Simulation summary

CuAl (001) on thorium oxysulfide (001) by r2SCAN+rVV10 → minimum interfacial distance 2.32 angstrom, interfacial dipole -0.337 eV
indium sulfide (001)/aluminum arsenide (100) heterointerface by r2SCAN+rVV10 with HSE06 band edges → valence-band offset (film minus the substrate) -0.203 eV, conduction-band offset (film minus the substrate) -0.251 eV
a-Al2O3 with a Cd3W metal gate by r2SCAN (remark: a learned potential made the glass) → work function of the separated electrode 3.85 eV, unrelaxed W_sep 0.724 J/m2
copper germanium telluride (121) on hexagonal molybdenum disulfide (0001) by r2SCAN+rVV10 → minimum interfacial distance 3.29 angstrom, interfacial dipole -0.132 eV
Pnma InSbS3(001) on P3221 SiO2(10-10) by r2SCAN+rVV10 → ideal work of separation 0.693 J/m2, minimum interfacial distance 2.04 angstrom, interfacial dipole 0.923 eV
ZrRu (110) on cubic lanthanum oxide (110) by r2SCAN+rVV10 → minimum interfacial distance 2.07 angstrom, interfacial dipole 3.17 eV
P42/mnm TaO2(110) on Cmcm CaSO4(010) by r2SCAN+rVV10 with HSE06 band edges (remark: this method failed a lab check: a barrier's change between two metals on one substrate) → φ_Bn 3.19 eV, φ_Bp 5.03 eV
ruthenium disulfide (100)/tetragonal barium titanate (100) heterointerface by r2SCAN+rVV10 with HSE06 band edges → valence-band offset (film minus the substrate) 0.506 eV, conduction-band offset (film minus the substrate) -1.03 eV